DFT results

Q: What does PET-MAD-S 1.6 (machine-learned potential) give for WRu$_{2}$Pt (Amm2)?
A: The ΔE$_{f}$ is -0.10 eV/atom.